Calculated properties

| Compound | Case | Theory | Remark | Result |
|---|---|---|---|---|
| N(CH<sub>3</sub>)<sub>2</sub>-covered Si-terminated NbSi<sub>2</sub>(10-12) | cell cross-section 1.53 nm^2 | optB88-vdW//rev-vdW-DF2 | not checked against measurements; the surface itself rearranges; a forced packing, past saturation | integral formation energy per adsorbate at 6.5 nm⁻² coverage, vs. CH<sub>4</sub>(g), NH<sub>3</sub>(g) and H<sub>2</sub>(g) 1.69 eV; integral formation energy per adsorbate at 7.2 nm⁻² coverage, vs. CH<sub>4</sub>(g), NH<sub>3</sub>(g) and H<sub>2</sub>(g) 2.10 eV |
| an adlayer of CH3C on Al/Ir-terminated IrAl(110) | 1.02 nm² cell | RPBE//rev-vdW-DF2 | not checked against measurements; at best metastable in rev-vdW-DF2; a forced packing, past saturation; lies above a mixture of thinner and denser layers in rev-vdW-DF2 | mean reaction energy per adsorbate for forming the adlayer from CH<sub>4</sub>(g) and H<sub>2</sub>(g), at 10.8 nm⁻² 3.86 eV |
| Br adatom overlayer on Al/Sc-terminated Al<sub>3</sub>Sc(111) | cell cross-section 1.16 nm^2 | optB88-vdW//rev-vdW-DF2 | not checked against measurements; lies above a mixture of thinner and denser layers in rev-vdW-DF2 | adlayer formation energy per adsorbate at 8.6/nm², with gas-phase Br<sub>2</sub> as the reference state -1.97 eV |
| F adatom overlayer on Al/Ni-terminated NiAl(110) | cell cross-section 0.94 nm^2 | optB88-vdW//rev-vdW-DF2 | not checked against measurements; lies above a mixture of thinner and denser layers in rev-vdW-DF2 | adlayer formation energy per adsorbate at 4.3/nm², with gas-phase F<sub>2</sub> as the reference state -3.89 eV; adlayer formation energy per adsorbate at 6.4/nm², with gas-phase F<sub>2</sub> as the reference state -3.84 eV; adlayer formation energy per adsorbate at 8.5/nm², with gas-phase F<sub>2</sub> as the reference state -3.85 eV; adlayer formation energy per adsorbate at 10.7/nm², with gas-phase F<sub>2</sub> as the reference state -3.86 eV |
| an adlayer of EtCp on Ni(111) | 0.85 nm² cell | r2SCAN+rVV10//rev-vdW-DF2 | not checked against measurements; a forced packing, past saturation | mean reaction energy per adsorbate for forming the adlayer from CH<sub>4</sub>(g) and H<sub>2</sub>(g), at 4.7 nm⁻² 7.39 eV |
| adlayer of Cp on Si-terminated TiSi(210) (axes b < c < a) | cell cross-section 1.95 nm^2 | RPBE//rev-vdW-DF2 | not checked against measurements; a forced packing, past saturation | mean reaction energy per adsorbate for forming the adlayer from CH<sub>4</sub>(g) and H<sub>2</sub>(g), at 4.6 nm⁻² 7.47 eV |
| adsorbed layer of B atoms on Pt(111) | cell cross-section 1.29 nm^2 | r2SCAN+rVV10//rev-vdW-DF2 | the surface itself rearranges; lies above a mixture of thinner and denser layers in rev-vdW-DF2 | mean reaction energy per adsorbate for forming the adlayer from BH<sub>3</sub>(g) and H<sub>2</sub>(g), at 4.7 nm⁻² -1.93 eV |
| an adlayer of EtCp on Si-terminated NiSi2(111) | 1.15 nm² cell | r2SCAN+rVV10//rev-vdW-DF2 | not checked against measurements | mean reaction energy per adsorbate for forming the adlayer from CH<sub>4</sub>(g) and H<sub>2</sub>(g), at 0.9 nm⁻² 6.98 eV; mean reaction energy per adsorbate for forming the adlayer from CH<sub>4</sub>(g) and H<sub>2</sub>(g), at 1.7 nm⁻² 7.04 eV; mean reaction energy per adsorbate for forming the adlayer from CH<sub>4</sub>(g) and H<sub>2</sub>(g), at 2.6 nm⁻² 7.02 eV; mean reaction energy per adsorbate for forming the adlayer from CH<sub>4</sub>(g) and H<sub>2</sub>(g), at 3.5 nm⁻² 7.17 eV; mean reaction energy per adsorbate for forming the adlayer from CH<sub>4</sub>(g) and H<sub>2</sub>(g), at 4.3 nm⁻² 7.43 eV; mean reaction energy per adsorbate for forming the adlayer from CH<sub>4</sub>(g) and H<sub>2</sub>(g), at 5.2 nm⁻² 7.81 eV |